First-principles data

Compound, Symmetry, System, Functional, Remark, Result
NbIrSi (niobium iridium silicide), Pnma, r2SCAN-optimized geometry with lattice parameters b < a < c, r2SCAN + Boltzmann transport with a constant mean free path, not checked against measurements, "transverse orbital magnetoresistance Δρ/ρ at Bλ = 100 T nm (averaged over three axes) 2.0 %; transverse orbital magnetoresistance Δρ/ρ at Bλ = 1000 T nm (averaged over three axes) 75 %; orbital magnetoresistance with field parallel to current (average of three axes, B times mean free path = 100 T nm) 0.88 %; orbital magnetoresistance with field parallel to current (average of three axes, B times mean free path = 1000 T nm) 20 %"
hydroxylated monoclinic HfO2(001) surface (7.6 bridging OH/nm²), -, "C atom (in C6H17HfN2O; bonded to 3 H and N; one of 2 alike) of the adsorbed product of the step O-Hf(NEtMe)3* + H2O → O-Hf(NEtMe)2(OH)* + HNEtMe (earlier: Hf(NEtMe)4 binds at O-H and loses NEtMe as HNEtMe), coverage = 0.95/nm2", r2SCAN on r2SCAN+rVV10 geometries, the product may have lower forms, Bader charge on C in the ground state 0.34 e; atoms-in-molecules (AIM) charge on C with the core vacancy present and its charge counted -0.78 e; extra electrons in the adsorbate's Bader volumes with the core hole relative to the ground state (overestimate of charge transfer) 0.14; range (max − min) of C 1s shifts over like atoms in the initial-state approximation 0.22 eV
6-atom Cu cluster on β-Si3N4(0001) with 6.0 Si-H and 6.0 NH per nm², -, unreacted with the surface, PBEsol, the same calculation in r2SCAN+rVV10 missed its lab check; rests on an intact structure that is metastable against reacting with the surface; the flat form isn't level, energy of the heaped or upright form less the flat-lying form -0.91 eV
the reaction Ti(CH3)(Cp)* → Ti(Cp)* + CH3* on Si-terminated C49-TiSi2(021) (axes a < c < b), -, -, harmonic transition-state theory on optB88-vdW//rev-vdW-DF2, the same calculation in rev-vdW-DF2 missed its lab check on barriers, "log10(k_f/s⁻¹) at 200 °C 9.5; log10(k_f/s⁻¹) at 300 °C 10.1; log10(k_f/s⁻¹) at 400 °C 10.5; 300 °C reverse rate constant per site at unit coverages, log10(k/s⁻¹) -1.0"
V_O near the SiO2/4H-SiC(11-20) interface, -, "2.2 Å from interface 2 in a-SiO2, coordinated by 2 Si", HISS, one site in one model; a metastable level in HSE06; not converged with the cell's size; the same calculation in HSE06 missed its lab check, Fermi level above the 4H-SiC VBM at which charge states +2 and +1 have equal formation energy 0.95 eV
neutral Mn atom interacting with a neutral In atom in vacuum, -, energetically most favorable electronic state identified, scalar-relativistic r2SCAN, -, highest occupied one-electron energy level at an internuclear separation of 2.2 Å -3.80 eV; highest occupied one-electron energy level at an internuclear separation of 2.4 Å -3.91 eV; highest occupied one-electron energy level at an internuclear separation of 2.6 Å -3.67 eV
the gas-phase reaction HfCl4 + Si(OH)(CH3)(OSiH3)2 → Hf(OSi(CH3)(OSiH3)2)Cl3 + HCl, -, second reactant: a molecular model of a silanol beside a methyl; surface modeled: a low-k organosilicate, r2SCAN-D4//ωB97X-D3(BJ), not checked against measurements, enthalpy change from reactants to products at 298 K -12.7 kJ/mol
zinc-blende GeSi, F-43m, "Er on the Si site (Er_Si), chemical potentials referenced to the elemental phases", rev-vdW-DF2 with HSE06 band edges, the guest's 4f shell is frozen; not checked against measurements, formation energy with the Fermi level at midgap 1.46 eV; q minimizing the formation energy E_f(q) at E_F = E_g/2 above the VBM -1 e
diamond cubic Si, Fd-3m, "interstitial B, charge 0, spin 1/2, about Cs symmetry, nucleus: Si with 1 B at 1.98 Å and 3 Si at 2.36 to 2.52 Å, part of the defect, 1.98 Å from the atom with the most spin", HSE06, this charge is never the stable one, site spin magnetisation (Voronoi-cell integration) 0.048 electrons; net s-electron spin within the atom's projector augmented-wave sphere 0.004 electrons; PAW-sphere p spin population of the atom 0.023 electrons; d contribution to the site's PAW-sphere spin magnetisation 0.009 electrons
TiAlN2 (titanium aluminum nitride), I4_1/amd, "Li interstitial defect (Li_i), ordered phase of the alloy", optB86b-vdW on r2SCAN geometries, not checked against measurements, E_sol(Li) vs. bulk Li 4.27 eV
transition state of the gas-phase abstraction Pt(MeCp)(CH3)3 + NH2 → Pt(MeCp)(CH2)(CH3)2 + NH3, -, doublet pathway, ωB97X-D3(BJ), -, absolute value of the imaginary frequency 1716 cm⁻¹; Hirshfeld partial charge summed over the first reactant's atoms 0.08 e; net spin population on the first reactant fragment 0.47
tungstenite (tungsten disulfide), P6_3/mmc, Gd on the W site (Gd_W), DD-RSH-CAM, a charge may not be stable; this method missed its lab check; 4f levels left out, (2-/3-) thermodynamic transition level above the valence band edge 1.55 eV; (2-/3-) thermodynamic transition level below the conduction band edge 0.07 eV
polar orthorhombic (Pca21) Hf0.5Zr0.5O2 with Sc on 6.25% of the cation sites and compensating vacancies on 1.56% of the O sites, -, "(111) film at -1% biaxial strain, one quasi-random Hf15Zr15Sc2O63 cell, uniform polarization reversal with the polar and spacer layers swapping roles", PBEsol, not checked against measurements, "polarization reversal barrier 52.1 meV per formula unit; ΔE(reversed − initial), same dopant site occupancy 16.4 meV per formula unit; spontaneous polarisation along c, taken as half the switched charge 52.9 μC/cm²"
bare Rh(111), -, "Cl atom (in Cl4Mo; bonded to Mo, and to 2 Rh of the surface; one of 2 alike) of the adsorbed product of the step MoCl5 → MoCl4* + Cl*, coverage 1.01 per nm²", RPBE ΔSCF on r2SCAN+rVV10 geometries, "its lab check passed, but had no case like this; the product may have lower forms", Cl 2p3/2 core-level binding energy relative to E_F (calibrated against one experimental peak) 198.64 eV
H3O⁺-assisted hydrolysis of Si(OH)3–N(CH3)2 (a cluster mimicking SiCN) at the Si–N bond in water, -, "associative alternative to the lowest reaction path identified, at 1 M etchant with 3 more explicit waters", ωB97M-V/SMD//B3LYP-D4, this method missed its lab check; ωB97M-V's Si-N barriers are far below those from measured etch rates, Gibbs free energy barrier at 25 °C (largest rise from the reactants or any preceding minimum) 36.1 kJ/mol
polar orthorhombic (Pca21) HfO2 with Ti on 12.5% of the cation sites, -, "stress-free, one quasi-random Hf28Ti4O64 cell, uniform polarization reversal through the tetragonal structure", r2SCAN+rVV10, not checked against measurements; the tetragonal structure is distorted, "polarization reversal barrier 68.4 meV per formula unit; ΔE(reversed − initial), same dopant site occupancy 2.3 meV per formula unit; spontaneous polarisation along c, taken as half the switched charge 54.6 μC/cm²"